{"formula": "MgRh3In2", "sg": "P-3m1", "xc": "MS-PBEl", "density of states within about 0.2 eV of the Fermi level [states/eV per atom]": 0.251}
{"formula": "HfPd2Au6", "case": "film with its surfaces parallel to the (100) planes, ca. 12 Å thick, in the ordered crystal's own setting, outermost Au sites occupied by Ag", "xc": "r2SCAN meta-GGA", "density of states within about 0.2 eV of the Fermi level [states/eV per atom]": 0.417}
{"formula": "CoTiRhSe4", "sg": "No. 8", "case": "(010) slab, slab thickness = 5.2 Å", "xc": "DFT (PBEsol)", "density of states within about 0.2 eV of the Fermi level [states/eV per atom]": 0.513, "spin polarisation near the Fermi level [%]": -16.38, "largest spin moment on one atom [μB]": 0.274}
{"formula": "Ca5Ag4Zn", "sg": "No. 123", "case": "(101) slab, slab thickness = 3.6 Å", "xc": "DFT-LDA", "density of states within about 0.2 eV of the Fermi level [states/eV per atom]": 0.676}
{"formula": "MgIr2Sn2", "case": "film with its surfaces parallel to the (10-10) planes, ca. 12 Å thick, in the ordered crystal's own setting, outermost Ir sites occupied by Pt", "xc": "HSE06 hybrid DFT", "density of states within about 0.2 eV of the Fermi level [states/eV per atom]": 0.335}
{"formula": "Ru3Ni", "sg": "No. 187", "case": "(11-20) slab, slab thickness = 5.3 Å", "xc": "optB86b-vdW", "density of states within about 0.2 eV of the Fermi level [states/eV per atom]": 1.627, "spin polarisation near the Fermi level [%]": -3.59, "largest spin moment on one atom [μB]": 0.413}
{"formula": "Ca2Cu3", "sg": "No. 164", "case": "(11-20) slab, slab thickness = 8.2 Å", "xc": "vdW-DF-cx", "density of states within about 0.2 eV of the Fermi level [states/eV per atom]": 0.509}
{"formula": "HfPdAgIn", "sg": "F-43m", "case": "(110) surface, 7.0 Å film", "xc": "r2SCAN+rVV10", "remark": "doubtful", "density of states within about 0.2 eV of the Fermi level [states/eV per atom]": 0.714}
{"formula": "Ti2Al", "sg": "P-62m", "case": "(10-10) surface, 8.7 Å film", "xc": "DFT (PBEsol)", "density of states within about 0.2 eV of the Fermi level [states/eV per atom]": 0.953}
{"formula": "Hf3Fe2In", "sg": "No. 123", "case": "(101) slab, slab thickness = 11.7 Å", "xc": "optB86b-vdW", "density of states within about 0.2 eV of the Fermi level [states/eV per atom]": 0.890}
{"formula": "Ti5NbAl6", "sg": "No. 71", "case": "(001) slab, slab thickness = 11.9 Å", "xc": "rev-vdW-DF2", "density of states within about 0.2 eV of the Fermi level [states/eV per atom]": 0.810}
{"formula": "Sc3Ru2Pt", "case": "film with its surfaces parallel to the (101) planes, slab thickness ca. 12 Å, Miller indices {310} in the underlying cubic lattice, Co substitution at the outermost Ru positions", "xc": "DFT (PBEsol)", "density of states within about 0.2 eV of the Fermi level [states/eV per atom]": 0.547, "spin polarisation near the Fermi level [%]": -4.93, "largest spin moment on one atom [μB]": 0.809}
{"formula": "La3Fe2B2N3", "sg": "No. 139", "case": "(100) slab, slab thickness = 3.6 Å", "xc": "r2SCAN+rVV10", "density of states within about 0.2 eV of the Fermi level [states/eV per atom]": 0.417, "spin polarisation near the Fermi level [%]": 29.94, "largest spin moment on one atom [μB]": 2.809}
{"formula": "Ni5Al3", "sg": "No. 55", "case": "(100) slab, slab thickness = 7.4 Å", "xc": "r2SCAN+rVV10", "density of states within about 0.2 eV of the Fermi level [states/eV per atom]": 0.568}
{"formula": "HfNb2MoC4", "sg": "No. 12", "case": "(010) slab, slab thickness = 7.9 Å", "xc": "DFT-LDA", "density of states within about 0.2 eV of the Fermi level [states/eV per atom]": 0.531}
{"formula": "SrNiGa3", "sg": "I4mm", "case": "(100) surface, 6.4 Å film", "xc": "HSE12s", "density of states within about 0.2 eV of the Fermi level [states/eV per atom]": 0.487}